DFT results

| compound | space group | case | theory | remark | total energy with respect to the ferromagnetically initialised solution [meV per Fe atom] |
|---|---|---|---|---|---|
| ZrFe5B2 | Immm | no spin | TM | doubtful: it includes the strain energy of another functional's geometry | 320.3 |